DFT results

## cubic bismuth(III) fluoride
mBJ results
average electron effective mass: 0.69 m_e

## Sr3Ru2O5Br2 (space group I4/mmm), +3% biaxial strain in the (001) plane
PET-OMAD-S (machine-learned potential) results
atomic volume: 17 A^3/atom